β-Si3N4(0001) with 6.0 OH and 6.0 NH per nm², carrying the product of O-H* + Ru(EtCp)(dmpd) → O-Ru(EtCp)* + Hdmpd, reaction Ru(EtCp)* + H2 → RuH* + EtCpH, surface cell area 1.50 nm², p = 10 Pa by transition-state theory on ωB97M-V//r²SCAN+rVV10 (remark: not checked against measurements; a lower path may exist; includes a rearrangement of the surface; the reference surface relaxed to a lower form; the slab has a lower form; with estimated vibrations) => log10 of the rate constant from the adsorbed state in s⁻¹ at 250 °C -2.1
Si0.5Ge0.5(100)-(2×1), with one Cl on each dimer atom, reaction Cl* + PH2(tBu) → H* + PH(tBu)Cl (PH2(tBu) = (tert-butyl)phosphine), 1.22 nm² cell, gas at 10 Pa by transition-state theory on HSE06-D3(BJ)//r²SCAN+rVV10 (remark: r2SCAN+rVV10 missed its lab check on sticking probabilities; a lower path may exist; a lower, reacted state exists; one random arrangement of the alloy; with estimated vibrations) => log10 of the rate constant from the adsorbed state in s⁻¹ at 250 °C -8.7